formula & space group & case & theory & remark & result \\
\hline
(10$\bar{1}$0)-oriented B$_{6}$N$_{3}$As$_{2}$P surface & P31m, trigonal & 13.4 Å thick film & GGA-PBE & - & specific surface energy -1.1 J m-2 \\
Cs$_{2}$Pt$_{3}$S$_{4}$ & Fmmm, orthorhombic & - & PET-MAD-S 1.6 (machine-learned potential) & - & shear modulus (VRH average) 10.95 GPa; Hill Young's modulus E$_{H}$ 28.97 GPa; Poisson's ratio ν$_{H}$ in the Hill approximation 0.323; polycrystalline P-wave velocity 2.527 km/s; transverse wave speed c$_{T}$ in a polycrystalline solid 1.292 km/s; Debye temperature from elastic constants 142.7 K \\
InGa$_{2}$Al$_{2}$As$_{5}$ & Imm2, orthorhombic & - & PET-OMAD-S (machine-learned potential) & - & min. optical phonon freq. at Γ (imag. as negative) 46.89 1/cm \\
(11$\bar{2}$0)-oriented ZnSiP$_{2}$ surface & P3m1, trigonal & 5.6 Å thick film & GGA-PBE & - & work function φ 5.5 eV \\
(100)-oriented Ru$_{3}$RhCo$_{2}$Al$_{6}$ surface & P2/m, monoclinic & 6.2 Å thick film & r²SCAN & - & work function φ 4.8 eV \\
paraelectric CsH$_{2}$PO$_{4}$ & - & neutral Cs vacancy (VCs), 32-atom supercell & PBE+D3(BJ) & - & M$_{tot}$ per cell 1 μ_B; largest atomic spin magnetic moment 0.071 μ_B \\
Sn$_{2}$Pt$_{2}$Se$_{5}$S$_{3}$ & - & sheet & GGA-PBEsol & doubtful & electron band mass 0.79 m_0 \\
HfSnO$_{4}$ & C2/m, monoclinic & - & GGA-PBE & - & minimum interatomic distance 2.047 Å \\